Computed values

Q: What does PBE0-D3(BJ) on r²SCAN+rVV10 geometries give for the reaction Si-O + CH3OH → Si-OCH3 + H-O of one molecule with one Si-O bond in amorphous La2Si2O7 network (at one 1.63 Å bond picked for a low transition state and for a low product, with the attacked Si bonded to 4 O, and the leaving O to 1 Si and 2 La at angles of 100° and 130° to the bond) (remark: barely checked against measurements; a learned potential made the glass; other bonds change too; probably about 0.2 eV too low, to judge by coupled cluster on molecules; the search is unsure in glasses with a metal; the highest of 2 saddles; includes a lasting rearrangement of the glass)?
A: The transition-state energy (relative to the free gas and the empty glass) is 0.09 eV.